First-principles data

splitting of chemisorbed CH2CHCH2 into adsorbed CH2CHCH and a hydrogen adatom on Al-terminated NiAl(100) by r2SCAN+rVV10//rev-vdW-DF2 (remark: not checked against measurements) → reaction energy at infinite separation of the adsorbed species 0.04 eV
wurtzite gallium nitride, Mn dopant on a Ga site paired with a S dopant on a N site (Mn_Ga–S_N), spin state with total moment 4 μB for defect charge +1 and 5 μB for defect charge 0, metastable form of the defect at charge +1 by DFT-HSE06 (remark: such values missed their lab check) → relaxation energy in charge state +1, from the equilibrium geometry of charge state 0 0.66 eV, Huang–Rhys factor S for relaxation in charge state +1 from the geometry of charge state 0 13, effective phonon energy ħΩ in charge state +1, along the +1/0 configuration coordinate 44 meV, relaxation energy in charge state 0, from the equilibrium geometry of charge state +1 0.74 eV, Huang–Rhys factor S for relaxation in charge state 0 from the geometry of charge state +1 15, effective phonon energy ħΩ in charge state 0, along the +1/0 configuration coordinate 44 meV
zinc-blende InP (space group F-43m), O on P's site next to S on P's site, charge +1, spin 1/2, about Cs symmetry, nucleus: P with 4 In at 2.55 to 2.58 Å, 2.58 Å from the atom with the most spin, mean of 2 alike by r2SCAN on HSE06 geometries (remark: this charge is never the stable one) → spin density integrated over the atom's Voronoi cell 0.050 electrons
intermediate in the aqueous cleavage of the Si-O bond of Si(OH)3-OB(OH)3⁻ (a cluster model of borosilicate glass) by HO2⁻ (keeping its O-O bond), 3 further explicit waters, etchant at 1 mol/L, associative path; at this point: adduct by ωB97M-V/SMD//B3LYP-D4 (remark: continuum solvation is poor at so high a charge) → WBI of the Si–O bond to the leaving group 0.69, IAO charge on the central Si atom 1.84 e, leaving-oxygen IAO charge -0.91 e
amorphous indium gallium zinc oxide with an atomic ratio of In:Ga:Zn = 1:3:2, Ga atom (bonded to 4 O; 2.66 Å from the defect) at interstitial H (charge -1; as H on metal; nearest metals Ga at 1.6 Å, Zn at 2.3 Å, Zn at 2.4 Å, Ga at 2.7 Å and Zn at 3.1 Å) by HSE06 on r2SCAN geometries (remark: such values missed their lab check; a learned potential made the glass; usually not the lowest form at this charge) → ⁷¹Ga QCC (C_Q) 18.5 MHz
amorphous HfO2 with 6.7 F per nm², surface Hf atom (bonded to 3 O, 3 F and H, and to C and Zn of the adsorbate; 2.6 Å below the adsorbate-free surface's top heavy atom) beside intact adsorbed ZnEt2, coverage 0.84 per nm² by r2SCAN+rVV10 (remark: one small patch, and a learned potential made the glass; the surface is metastable, as it has a lower form; a bond of the surface opens) → shortest Hf-O bond distance 1.97 Å, longest Hf–O bond length 2.04 Å, shortest Hf-F bond distance 2.18 Å, longest Hf–F bond length 2.27 Å, bond length d(Hf-H) 2.28 Å, Hf–C bond length to the adsorbate 2.59 Å
gas-phase ion-pair formation e⁻ + SbCl3(SMe2) → SbCl2(SMe2)⁺ + Cl⁻ + e⁻ by B2GP-PLYP-D3(BJ)//ωB97X-D3(BJ) (remark: not checked against measurements) → 0 K thermochemical limit for the reaction 6.15 eV
baddeleyite (zirconia), Pt dopant on a Zr site (Pt_Zr), μ_tot(q = -2) = 0 μB, μ_tot(q = -3) = 1 μB by DD-r2SCAN (remark: one charge is never the lowest (negative U); the host also self-traps holes; such values missed their lab check) → photoluminescence linewidth at 0 K for recombination of a valence-band hole with the defect in charge state -3 0.66 eV
Ni(acac)2 adsorbed on Ni/Si-terminated NiSi(111) precovered with 3.9 CH3 per nm², 1.54 nm² cell, acac: acetylacetonate by RPBE//rev-vdW-DF2 (remark: the same calculation in rev-vdW-DF2 missed its lab check on clean surfaces) → surface binding energy of the adsorbate, Eb (negative if bound) 1.38 eV, E_ads − E_ads(clean surface), positive if weaker 1.39 eV
amorphous indium gallium zinc oxide with an atomic ratio of In:Ga:Zn = 1:1:2, O atom (bonded to 2 In and 1 Ga; 2.80 Å from the defect) at an O vacancy holding one H (charge -1; as H on metal; the missing O was bonded to 2 In and 2 Zn; nearest metals Zn at 1.9 Å, In at 2.1 Å, Zn at 2.7 Å, In at 3.0 Å and Ga at 3.2 Å) by LAK on r2SCAN geometries (remark: such values missed their lab check; a learned potential made the glass; metals trap two of the electrons, and in HSE06 such forms are almost never as stable as charge +1) → ¹⁷O NMR quadrupolar coupling parameter C_Q 3.75 MHz
anatase titanium dioxide, Ni dopant on a Ti site (Ni_Ti), μ_tot(q = 0) = 0 μB, μ_tot(q = -1) = 1 μB by DFT-HSE06 (remark: the same atoms are lower as another defect) → generalised configuration coordinate offset ΔQ between the 0 and -1 charge states 1.36 amu^½ Å, largest atomic displacement between the 0 and -1 charge states 0.10 Å
reaction Ru(cymene)(chd)* → Ru(cyclo[CH2CHCHCHCHCH])(cymene)* + H* on Ru(0001) precovered with 5.0 O per nm², 1.59 nm² cell, chd: 1,3-cyclohexadiene, cymene: p-cymene by r2SCAN+rVV10//rev-vdW-DF2 (remark: the same calculation in rev-vdW-DF2 missed its lab check on clean surfaces' barriers) → Ea from the adsorbed reactant 0.83 eV, transition-state energy relative to that on the clean surface, both referenced to the gas phase 0.46 eV
pristine Mo(110) slab, band of the up-and-down vibration of H bonded to three Mo (mixed with the in-plane vibration of H bonded to three Mo; the higher in wavenumber of 2 such; one mode per cell) at the reacting site before the step SiH2* → SiH* + H* (earlier: SiH4 dissociates at its bond to H, then the fragment gives H to the face), cell area 1.1 nm² by r2SCAN+rVV10 (remark: such values missed their lab check in r2SCAN+rVV10) → harmonic wavenumber 1187 cm-1, harmonic frequency ω of the deuterated analog (D for H) 843 cm-1
H3PO4-induced Si–Si bond scission in the silicon model cluster Si(SiH3)F2–SiH3 in the aqueous phase, 3 additional explicit water molecules, 1 M etchant, associative mechanism by PBE0-D3(BJ)/SMD//B3LYP-D4 (remark: this method missed its lab check) → G(adduct intermediate) − G(separated reactants) at 25 °C 16.8 kJ/mol
amorphous indium gallium oxide with an atomic In:Ga ratio of 1:2, In atom (bonded to 6 O; to 5 O without the defect; 3.48 Å from the defect) at an O vacancy (charge +2; the missing O was bonded to 2 In and 2 Ga; nearest metals In at 2.0 Å, Ga at 2.3 Å, Ga at 2.4 Å, In at 2.5 Å and In at 3.5 Å) by DFT-r2SCAN (remark: not checked against measurements; a learned potential made the glass; without the cell's charged background, about 0.2 eV higher per unit of positive charge; with the core hole its sign may differ) → initial-state In 1s binding energy relative to the average for indium in the defect-free film 0.24 eV, In 1s binding energy shift without final-state effects, relative to the same atom in the absence of the defect -0.04 eV
amorphous indium zinc oxide with an atomic In:Zn ratio of 2:1, O atom (bonded to 2 In and 2 Zn; 3.75 Å from the defect) at an O vacancy holding one H (charge -1; as H on metal; the missing O was bonded to 2 In and 2 Zn; nearest metals Zn at 1.8 Å, In at 1.8 Å, Zn at 2.3 Å, In at 2.3 Å and Zn at 3.3 Å) by DFT-r2SCAN (remark: not checked against measurements; a learned potential made the glass; the structure isn't a minimum in HSE06; it may ionize in a larger cell; metals trap two of the electrons, and in HSE06 such forms are almost never as stable as charge +1; without the cell's charged background, about 0.2 eV higher per unit of positive charge; with the core hole its sign may differ) → initial-state O 1s binding energy relative to the average for oxygen in the defect-free film -0.05 eV, O 1s binding energy shift without final-state effects, relative to the same atom in the absence of the defect -0.29 eV
Al3Pd2 (space group P-3m1), brittle cleavage parallel to the (10-10) crystallographic plane, D5₁₃ (Ni2Al3-type) structure, cleaved between planes 1.22 Å apart, Al-terminated on one side and mixed Pd/Al-terminated on the other by PBEsol on rescaled r2SCAN geometries (remark: not checked against measurements) → relaxed cleavage energy (sum over both faces, 1×1 cell) 3.23 J/m², unrelaxed work of separation (both surfaces combined) 3.47 J/m², ideal cleavage strength (rigid separation, estimated at the opening where the r2SCAN stress peaks) 20.4 GPa
cubic diamond (carbon), substitutional Nb impurity (Nb_C), charge 0, spin 1/2, about D2d symmetry, nucleus: C with 3 C at 1.49 to 1.50 Å and 1 Nb at 1.89 Å, 1.89 Å from the atom with the most spin, mean of 4 alike by DFT-HSE06 → principal ¹³C hyperfine coupling constant of smallest magnitude -11.8 MHz, ¹³C hyperfine tensor eigenvalue with the second-largest absolute value -12.0 MHz, principal ¹³C hyperfine coupling constant of largest magnitude -13.9 MHz, core spin-polarisation contribution to the ¹³C Fermi contact term 2.55 MHz
chlorine incorporated in place of oxygen in an amorphous oxide of In, Ga and Zn in the atomic ratio 10:1:1 by HSE06 (relaxed in HSE06) (remark: a learned potential made the glass; not checked against measurements; the sites that gave a value needn't be typical; some of the neutral vacancies are shallow in r2SCAN, and may ionise in a larger cell) → standard deviation over sites of the Fermi level, counted upwards from the conduction band minimum, at which the ion takes two electrons and parts into a neutral O vacancy and a distant ion (charge +1) 0.68 eV
β-Si3N4(0001) surface with 6.0 Cl atoms and 6.0 NH groups per nm², etch step (*N)2(*NH)SiCl + HF(g) + HF(g) → (*N)(*NH)SiClF + *NH + HF(g) (HF breaking the Si-N back bond (to *N), with a second HF as the proton's relay), 1.50 nm² surface cell by r2SCAN+rVV10 (remark: not checked against measurements) → co-adsorption energy of the two reactant molecules (negative if bound) -0.61 eV, relative energy of the separated products (separated reactants = 0) 0.23 eV, overall reaction energy at the best site identified (reactants and products both separated) -0.10 eV, reaction energy from separated reactants to adsorbed products -0.01 eV
outward migration of nitrogen at the Si/Ti-terminated (0001) surface of Ti5Si3, 2.1 N atoms/nm², from the lowest-energy site at a depth of 2.15–4.3 Å to the lowest-energy site within 2.15 Å below the surface by r2SCAN+rVV10 + harmonic transition-state theory on rescaled rev-vdW-DF2 geometries and vibrations (remark: not checked against measurements; the slab may have a lower magnetic state) → decadic logarithm of the 200 °C rate coefficient in s⁻¹ -24.0, decadic logarithm of the 300 °C rate coefficient in s⁻¹ -17.5, decadic logarithm of the 400 °C rate coefficient in s⁻¹ -13.0
gaseous ZnEtI, name: ethyliodozinc by G0W0@ωB97X-D3(BJ)//ωB97X-D3(BJ) (remark: not checked against measurements) → binding energy of occupied level 8, counted from the highest, with levels of like energy grouped 17.4 eV, binding energy of occupied level 9, counted from the highest, with levels of like energy grouped 17.6 eV, binding energy of occupied level 10, counted from the highest, with levels of like energy grouped 20.4 eV, binding energy of occupied level 11, counted from the highest, with levels of like energy grouped 20.7 eV, binding energy of occupied level 12, counted from the highest, with levels of like energy grouped 24.2 eV
surface reaction W(CH3)6(ads) + O(ads) → W(CH2)(CH3)5(ads) + OH(ads) on W(110) by optB88-vdW//rev-vdW-DF2 (remark: this method puts whole depositions too far uphill) → reaction energy at infinite separation of the adsorbed species -1.46 eV
wurtzite indium nitride (space group P6_3mc), B dopant on an In site (B_In), charge state +1, 1 unpaired electron, off-center B, free-carrier scattering neglected, defect concentration 1×10²⁰ cm⁻³ by PBEsol (partly with r2SCAN force constants) + T-matrix and Boltzmann transport (remark: the same calculation in r2SCAN missed its lab check on dopants that give free carriers; the defect's scattering is probably a little low; leaves out scattering by the defect's spin or reorientation; from a small supercell, whose images affect the defect strongly; the host's gap nearly or wholly closes in this functional; sensitive to a small gap between the defect's levels) → mean defect-induced phonon scattering rate at 0.5 THz 0.066 ns⁻¹, mean defect-induced phonon scattering rate at 1 THz 1.0 ns⁻¹, mean defect-induced phonon scattering rate at 1.5 THz 5.7 ns⁻¹, mean defect-induced phonon scattering rate at 2 THz 21 ns⁻¹, mean defect-induced phonon scattering rate at 3 THz 66 ns⁻¹, mean defect-induced phonon scattering rate at 4 THz 79 ns⁻¹
a-Al2O3-coated a-SiO2, Al atom (bonded to 5 O at 1.81 to 2.01 Å; 4.0 Å from the defect's centre; at the interface) at an O vacancy with added 2 H (charge +4; 1.4 Å into the amorphous Al2O3 from the interface) in a stack by HSE06 ΔSCF (remark: atoms' shifts narrowly missed their lab check; one small model of the interface; includes a wider rearrangement of the stack; an unsure alignment; the passivant doesn't stay bonded at the defect; the frozen core made Al's shifts 12% off in test molecules) → ΔBE(Al 2p) vs. the interior mean of defect-free amorphous Al2O3 3.27 eV
shorted FeCAP made of (001)-oriented Pca21 Hf0.5Zr0.5O2 and Mo(110) electrodes, 8 cation planes thick, ordered alloy, bcc Mo strained to fit the film, abrupt single-domain model, polarization counted from cubic fluorite, with Ta in place of the metal of the electrode's first plane at its top interface, at the top electrode by PBEsol with a finer k-mesh on r2SCAN+rVV10 geometries (remark: the same calculation in r2SCAN+rVV10 missed its lab check; includes any change in the interface's bonding) → change in electron Schottky barrier height on polarization reversal (P away from minus toward the electrode) 0.07 eV
amorphous In-Ga-Zn oxide (In:Ga:Zn = 2:1:2), O atom (bonded to 1 In, 1 Ga and 1 Zn; 3.97 Å from the defect) at an O vacancy holding one H (charge +1; as H on metal; the missing O was bonded to 1 In, 1 Ga and 1 Zn; nearest metals Ga at 1.9 Å, Zn at 2.2 Å, Zn at 2.7 Å, In at 3.0 Å and Ga at 3.7 Å) by DFT-r2SCAN (remark: such values missed their lab check; a learned potential made the glass; the sign means little, as η is near 1) → ¹⁷O NMR quadrupolar coupling parameter C_Q -3.69 MHz, EFG tensor asymmetry 0.95
gaseous MnCp(CO)(PF3), name: carbonyl(cyclopentadienyl)(trifluorophosphine)manganese by G0W0@ωB97X-D3(BJ)//ωB97X-D3(BJ) (remark: not checked against measurements; a ground state's spin is unsure) → binding energy of occupied level 7, counted from the highest, with levels of like energy grouped 9.2 eV, binding energy of occupied level 8, counted from the highest, with levels of like energy grouped 9.5 eV, binding energy of occupied level 9, counted from the highest, with levels of like energy grouped 10.0 eV, binding energy of occupied level 10, counted from the highest, with levels of like energy grouped 12.3 eV, binding energy of occupied level 11, counted from the highest, with levels of like energy grouped 13.5 eV, binding energy of occupied level 12, counted from the highest, with levels of like energy grouped 14.1 eV
Ti2N (space group P42/mnm), Br trapped at a vacancy of N, Br next to 6 Ti by DFT-r2SCAN → d_min(Br-Ti) 2.29 Å, distance from Br to the nearest ideal N lattice site (vacant) 0.00 Å
a 2-atom Re cluster on bare ZrN(100), lowest form found, unreacted with the surface by RPBE (remark: the same calculation in r2SCAN+rVV10 missed its lab check) → island binding energy per atom with respect to well-separated adatoms (> 0 if bound) 0.72 eV, energy required to detach a single atom from the cluster onto the bare surface as an isolated adatom 1.45 eV, E/atom above the bulk metal 2.91 eV, average binding energy per atom of the supported cluster, free-atom reference (positive = bound) 4.14 eV
amorphous indium gallium zinc oxide with an atomic ratio of In:Ga:Zn = 5:1:3, O atom (bonded to 2 In and 2 Zn; 3.54 Å from the defect) at interstitial H (charge +1; as a hydroxyl; nearest metals Zn at 2.4 Å, Ga at 2.4 Å, In at 2.4 Å, In at 2.5 Å and Zn at 2.6 Å) by HSE06 on r2SCAN geometries (remark: such values missed their lab check; a learned potential made the glass) → ¹⁷O NMR quadrupolar coupling parameter C_Q -2.07 MHz
amorphous indium silicon oxide (In:Si = 14:1 in atomic ratio) with interstitial hydrogen, defect charge -1, three In–H bonds of 1.94, 2.14 and 2.19 Å, nearest O at 2.44 Å from H by DFT-r2SCAN (remark: a learned potential made the glass; this method's wavenumbers just missed their lab check) → highest hydrogen mode frequency, harmonic 1327 cm-1, Bader atomic charge of H -0.49 e